DFT results

compound & symmetry & system & method & remark & result & measured \\
\hline
AlBN$_2$ & P$\bar{4}$m2 & sheared by +1.5% between the [001] and [100] axes & TPSS & doubtful & direction-averaged hole mass m$_h$ (harmonic mean) 0.899 m_0 & - \\
MgHgS2 & P-4m2 & -1% biaxial strain in the (001) plane & r²SCAN & - & direction-averaged hole mass m$_h$ (harmonic mean) 0.422 m_0; E(ε) − E(0) 0.768 meV atom⁻¹; mean in-plane stress σ$_∥$ (positive = tensile) -0.491 GPa & - \\
BaCu$_2$O$_2$ & I4/mmm & - & PBEsol+U & doubtful & direction-averaged hole mass m$_h$ (harmonic mean) 0.787 m_0 & - \\
zinc-blende ZnSe & F$\bar{4}$3m & - & GLLB-SC & - & direction-averaged hole mass m$_h$ (harmonic mean) 0.272 m_0 & hole mass = 0.6 m_e (zincblende) \\
B4 ZnO & - & ε$_{biax}$ = +0.75% in the (0001) plane & GGA-PBE & - & direction-averaged hole mass m$_h$ (harmonic mean) 0.400 m_0; E(ε) − E(0) 0.812 meV atom⁻¹; mean in-plane stress σ$_∥$ (positive = tensile) 1.523 GPa & unstrained ZnO (P63mc): hole mass = 0.59 m_e (overall value) \\
cubic Li$_3$Sb & - & - & r²SCAN & - & direction-averaged hole mass m$_h$ (harmonic mean) 0.299 m_0 & - \\
zinc-blende BeS & F-43m & +2.4% uniaxial strain along [111] & r²SCAN & - & direction-averaged hole mass m$_h$ (harmonic mean) 0.476 m_0; E(ε) − E(0) 4.967 meV atom⁻¹; applied uniaxial stress (σ > 0 for tension) 4.575 GPa & - \\
ordered SrTe$_{0.25}$S$_{0.75}$ & Pm$\bar{3}$m & - & WC & - & direction-averaged hole mass m$_h$ (harmonic mean) 0.409 m_0 & - \\
NaMgAs & P4/nmm & - & TASK & - & direction-averaged hole mass m$_h$ (harmonic mean) 0.512 m_0 & - \\
Cs$_2$AgSbCl$_6$ double perovskite & Fm$\bar{3}$m & - & WC & - & direction-averaged hole mass m$_h$ (harmonic mean) 0.349 m_0 & - \\
zinc-blende AlAs & F-43m & -3.6% uniaxial strain along [110], other dimensions held & LDA & - & direction-averaged hole mass m$_h$ (harmonic mean) 0.240 m_0 & - \\
ordered Sc$_{0.5}$Ga$_{0.5}$N & P3m1 & ε$_{biax}$ = -1% in the (0001) plane & r²SCAN & doubtful & direction-averaged hole mass m$_h$ (harmonic mean) 2.699 m_0 & - \\
Ca$_3$NSb & Pm$\bar{3}$m & +1.6% [001] uniaxial strain, lateral dimensions fixed & LDA & doubtful: the gap is so narrow that the bands may be inverted & direction-averaged hole mass m$_h$ (harmonic mean) 0.121 m_0 & - \\
B3 BeTe & - & -0.5% [111] uniaxial strain & PBE+D3(BJ) & - & direction-averaged hole mass m$_h$ (harmonic mean) 0.268 m_0 & - \\
TlYTe$_2$ & R$\bar{3}$m & - & GGA-PBEsol & doubtful: the gap is so narrow that the bands may be inverted & direction-averaged hole mass m$_h$ (harmonic mean) 0.175 m_0 & - \\
HfSiC$_2$ & R3m & ε$_{biax}$ = +1.2% in the (0001) plane & r²SCAN & doubtful & direction-averaged hole mass m$_h$ (harmonic mean) 1.086 m_0 & - \\